First-principles data

Cu3ZnAl2 (space group Imma); LDA; computed band gap: 0.00 eV
InSbSTe2 (space group Cm, No. 8); vdW-DF-C09; computed band gap: 0.00 eV